compound; space group; case; functional; remark; result
monoclinic Au5Ag2In3; C2/c, #15; (001) surface, 10.3 Å film; DFT-r2SCAN; doubtful: the cells may differ in a second way, such as a distortion that only some of them made, so their differences needn't come from the stated change; "average nearest-neighbor distance 2.774 Å; closest atom–atom distance 2.718 Å"
hexagonal Ti4SnC2Se; P-6m2, #187; (11-20) surface, 8.0 Å film; DFT-r2SCAN; -; "average nearest-neighbor distance 2.228 Å; film thickness measured between the outermost atomic centers 7.635 Å; closest atom–atom distance 2.034 Å"
trigonal barium titanium selenide; P3m1, #156; (11-20) surface, 9.0 Å film; DFT-PBEsol; -; "average nearest-neighbor distance 2.568 Å; film thickness measured between the outermost atomic centers 8.355 Å; closest atom–atom distance 2.339 Å"
monoclinic Ta3V2C5; C2/m, #12; (100) surface, 13.3 Å film; DFT-r2SCAN; -; "average nearest-neighbor distance 2.051 Å; film thickness measured between the outermost atomic centers 12.08 Å; closest atom–atom distance 1.907 Å"